DFT results

Crystal & Space group & Method & Formation energy per atom [eV atom⁻¹] \\
\hline
CdSnZnSe$_{3}$ & No. 156 & GGA-PBEsol & -0.44 \\